{"formula": "PtCo4Al7", "sg": "Pmmm", "xc": "DFT (PBE)", "theoretical density [g/cm3]": 5.692, "average nearest-neighbor distance [angstrom]": 2.431, "lattice parameter a [angstrom]": 4.186, "unit-cell parameter b [angstrom]": 5.328, "lattice constant c [angstrom]": 8.106, "average of the 10 shortest interatomic distances from the Pt site [angstrom]": 2.687}